Crystal & Case & Theory & Result \\
\hline
the intermediate in the aqueous cleavage of the Nb-N bond of NbO(OH)2-NHNbO(OH)2 (a cluster model of the oxidised surface of a nitride of Nb) by HF & 3 further explicit waters, etchant at 1 mol/L, a path on which the metal first binds the new group; at this point: with the bond whole and a new group other than water on the metal & ωB97M-V/SMD//B3LYP-D4 & Nb-N Wiberg bond order (bond to the leaving group) 0.39; intrinsic atomic orbital charge on the central Nb 1.83 e; intrinsic atomic orbital charge on the leaving N -0.96 e; Nb-F Wiberg bond order (new bond) 0.58 \\
second intermediate in the aqueous cleavage of the Nb-N bond of NbO(OH)2-NHNbO(OH)2 (a cluster model of the oxidised surface of a nitride of Nb) by H3PO4 & 3 further explicit waters, etchant at 1 mol/L, a path on which the metal first binds the new group; at this point: with the bond whole and a new group other than water on the metal & ωB97M-V/SMD//B3LYP-D4 & Nb-N Wiberg bond order (bond to the leaving group) 0.46; intrinsic atomic orbital charge on the central Nb 1.84 e; intrinsic atomic orbital charge on the leaving N -0.95 e \\